Computed values

At the hybrid DFT (HSE06) level, Mg2SnO4 [Cmc21] shows a calculated density of 5.150 g/cm3, an average nearest-neighbor distance of 2.050 Å, a cell length a of 3.000 Å, a unit-cell parameter b of 9.905 Å, a lattice parameter c of 10.04 Å and a mean Sn–neighbor distance (6 nearest neighbors) of 2.073 Å. Experiment gives Mg2SnO4 (Fd-3m) a density of 4.74 g/cm³.

At the DFT (r2SCAN) level, CsRbNa4Ag6P4 [P2/m] shows a calculated density of 4.635 g/cm3, an average nearest-neighbor distance of 2.748 Å, a cell length a of 7.511 Å, a unit-cell parameter b of 5.775 Å, a lattice parameter c of 9.461 Å and a β (conventional cell) of 109.3 °.